RuMoGe [P-6m2, No. 187] was studied in DFT (LDA), where its DOS within ~0.2 eV of EF equals 0.359 states/eV per atom and its ⟨vF⟩ equals 5.350 10⁵ m/s.
NbTa3AsSb3 [Cm, No. 8] was studied in DFT-HSE06, where its DOS within ~0.2 eV of EF equals 0.185 states/eV per atom.
NiRh2Ta [P4/mmm, No. 123] was studied in rSCAN, where its DOS within ~0.2 eV of EF equals 0.823 states/eV per atom and its ⟨vF⟩ equals 2.805 10⁵ m/s.
cobalt monosilicide [Pnma, No. 62] (-2.4% biaxial strain parallel to (001)) was studied in DFT (LDA), where its DOS within ~0.2 eV of EF equals 0.467 states/eV per atom.
Within DFT-r2SCAN, TiHf3P4 [P3m1, No. 156] (under 5 GPa pressure) is found to have a DOS within ~0.2 eV of EF of 0.273 states/eV per atom.
GaGeSbSe4 [R3m, No. 160] was studied in rVV10, where its DOS within ~0.2 eV of EF equals 0.186 states/eV per atom.
Within PBEsol+SOC, RuLaBaO4 [I4mm, No. 107] is found to have a DOS within ~0.2 eV of EF of 0.467 states/eV per atom, a maximum spin magnetic moment on a single atom of 0.359 Bohr magnetons and a magnitude of the largest atomic orbital magnetic moment of 0.017 Bohr magnetons.
Within r2SCAN+SOC, Zr2P2O [C2/m] (-3% biaxial strain in the (100) plane) is found to have a DOS within ~0.2 eV of EF of 0.149 states/eV per atom, a strain energy per atom of 25.64 meV atom⁻¹ and an average in-plane stress (tensile positive) of -7.655 GPa.
Within HISS, Al2AgZr2 [P4/mbm, No. 127] is found to have a DOS within ~0.2 eV of EF of 0.287 states/eV per atom.
Within DFT-HSE06, Al5CoSc [P4/mmm, No. 123] is found to have a DOS within ~0.2 eV of EF of 0.246 states/eV per atom.
Within rev-vdW-DF2, MoWTa2As4 [Amm2, No. 38] (lattice parameters set to Ta2WMoP4 values) is found to have a DOS within ~0.2 eV of EF of 0.372 states/eV per atom.
NiZrSi [P-62m, No. 189] was studied in optB86b-vdW, where its DOS within ~0.2 eV of EF equals 0.539 states/eV per atom.
Within HSE12, MgPd2Pt2 [Immm, No. 71] is found to have a DOS within ~0.2 eV of EF of 0.371 states/eV per atom.
Within LDA (VWN), GdAgGa2Al [I-4m2] is found to have a DOS within ~0.2 eV of EF of 0.342 states/eV per atom, a spin polarization near EF of -38.16 % and a maximum spin magnetic moment on a single atom of 6.928 Bohr magnetons.
SnMn [P2_13, No. 198] (lattice parameters set to MnGe values) was studied in DFT (LDA), where its DOS within ~0.2 eV of EF equals 0.418 states/eV per atom, its spin polarization near EF equals -47.02 % and its maximum spin magnetic moment on a single atom equals 2.250 Bohr magnetons.
delafossite CoPdO2 (+1.5% strain along [0001], no Poisson relaxation) was studied in LDA (VWN), where its DOS within ~0.2 eV of EF equals 0.220 states/eV per atom and its ⟨vF⟩ equals 4.069 10⁵ m/s.